Simulation summary

CdBiP (space group I212121)
functional: SCAN
remark: doubtful: it includes the strain energy of another functional's geometry
heat of formation: 0.1 eV per atom

Li3Lu2ScPt3Si3 (space group Imm2)
functional: r²SCAN
remark: doubtful
mh* (harmonic average over directions): 0.273 m0

LaRu2B2 (space group Fddd)
functional: HSE06
density of states within about 0.2 eV of the Fermi energy: 0.274 states/eV per atom
Voigt–Reuss–Hill shear modulus: 63.87 GPa
Hill-averaged Young's modulus: 171.8 GPa
polycrystalline Poisson's ratio ν (Hill average): 0.345
polycrystalline longitudinal sound velocity: 5.771 km/s
polycrystalline shear wave velocity: 2.810 km/s

WO2 (tungsten(IV) oxide) (space group Fm-3m), -1% (001) biaxial strain
functional: HSE06
calculated band gap: 0.0 eV

CdY2Ag (space group Fm-3m)
functional: PET-OMAD-S (machine-learned potential)
atomic volume: 24 Å^3/atom

SnBiSe3 (space group R-3)
functional: rev-vdW-DF2
lowest optical-branch frequency at the BZ center (negative for an imaginary mode): 32.05 cm⁻¹

K2ThBr6 (space group P-31m)
functional: PET-OMat-S+D3(BJ) (machine-learned potential)
heat of formation: -2.0 eV per atom

GePtO4 (space group I41md)
functional: MS-B86bl
heat of formation: -0.9 eV per atom

TiGeO4 (space group Cmmm)
functional: mBEEF
relative energy E_rel (reference: I-4m2 structure): -19.66 meV/atom

Li4Ge4AsP3 (space group R3m)
functional: HSE06
θD from the mean sound velocity: 333.3 K

GaGe2Bi (space group I-42d), fixed GaGe2Sb cell
functional: HSE06
calculated band gap: 0.0 eV

VPd7 (space group I4/mmm), -1% uniaxial strain parallel to [110]
functional: HSE06
calculated band gap: 0.0 eV

ScVF6 (space group Fm-3m)
functional: r²SCAN
remark: doubtful: the run may have ended in a false, metastable or unconverged electronic or spin state
calculated band gap: 0.0 eV

Co3PtN (space group Pm-3m), +2% (001) biaxial strain
functional: LDA
calculated band gap: 0.0 eV

Sc2Si4O11 (space group P-1)
functional: r²SCAN+D3(BJ)
lowest optical-branch frequency at the BZ center (negative for an imaginary mode): -135.3 cm⁻¹

PbSnSeS (space group Pmm2)
functional: SevenNet-l3i5 (machine-learned potential)
remark: without LO-TO splitting
highest-frequency Γ mode without LO–TO splitting: 197 cm⁻¹

Ca3Cu2Zn2P4 (space group P-3m1), ε = -4.5% along [0001], all other strain components zero
functional: WC
remark: doubtful: the gap is so narrow that the bands may be crossed or inverted
calculated band gap: 0.0 eV

Ca10CuAg (space group I4/mmm), -2.4% (110) biaxial strain
functional: r²SCAN
lowest optical-branch frequency at the BZ center (negative for an imaginary mode): 48.04 cm⁻¹

GaAl4P5 (space group I-4), +1.6% (001) biaxial strain
functional: PBEsol
remark: without LO-TO splitting
highest-frequency Γ mode without LO–TO splitting: 428 cm⁻¹

Mo3W2Al (space group P4/mmm)
functional: HSE06
atomic volume: 15 Å^3/atom

NaLi3TiS4 (space group P-43m)
functional: PBEsol+DMFT
maximum long-time d-shell magnetic moment in the paramagnetic phase: 0.000 μB
maximum short-time (τ = 0) d-shell moment: 1.499 μB

Mg3ZnO4 (space group P-6m2), +3% uniaxial strain parallel to [11-20]
functional: vdW-DF-cx
energy difference ΔE with respect to the unstrained lattice: 2.056 meV/atom
stress along the uniaxial loading direction (positive for tension): 1.884 GPa

Sr2Ag2AsPO8 (space group Amm2)
functional: vdW-DF-C09
calculated band gap: 1.7 eV

Al3PSb2 (space group P3m1)
functional: PET-OMat-S (machine-learned potential)
atomic volume: 27 Å^3/atom